DFT results

LuScTe2BrCl [Pmm2] by r2SCAN (remark: doubtful: it includes the strain energy of another functional's geometry) => formation energy -1.83 eV/atom
monoclinic Ga2In2PSbN2 [Pm] by r2SCAN => formation energy -0.05 eV/atom
monoclinic Zr3S5Se [Cm] by r2SCAN (remark: doubtful: it includes the strain energy of another functional's geometry) => formation energy -1.78 eV/atom
tetragonal Cd-Ag-Pt-In compound CdAgPt2In2 [P-4m2] by optB88-vdW => formation energy -0.25 eV/atom
FeNiP [P4/nmm] by rev-vdW-DF2 => formation energy -0.46 eV/atom
trigonal magnesium cadmium phosphide MgCd2P2 [P-3m1] by PBEsol => formation energy -0.22 eV/atom
monoclinic lanthanum indium bismuth sulfide LaIn2BiS4 [P2/m] by PBEsol => formation energy -0.89 eV/atom
trigonal SnHfS2Se2 [P-3m1] by r²SCAN+D3(BJ) => formation energy -1.07 eV/atom
orthorhombic titanium monosilicide [Cmcm] by PBEsol => formation energy -0.85 eV/atom [experiment: TiSi (orthorhombic, Pnma): formation enthalpy = -39.2 kcal/mol]
rhombohedral Ba-Au-Zn-In compound BaAuZnIn [R3m] by PBEsol => formation energy -0.42 eV/atom
tetragonal lithium copper bismuth sulfide Li2CuBiS4 [I-42m] by PET-MAD-S 1.6 (machine-learned potential) => formation energy -0.68 eV/atom
tetragonal La-Ca-Mg compound LaCa4Mg [P4/mmm] by r2SCAN => formation energy 0.02 eV/atom
monoclinic Sr2CP2BrI [Cm] by PBEsol => formation energy -0.96 eV/atom
orthorhombic Zr4N4At3Br [Fmm2] by r²SCAN+SOC (remark: doubtful: it includes the strain energy of another functional's geometry) => formation energy -1.58 eV/atom
RhAl2 [Cmcm] by PET-OMat-S (machine-learned potential) => formation energy -0.75 eV/atom
MgZnSn2O6 [R3] by r2SCAN => formation energy -2.02 eV/atom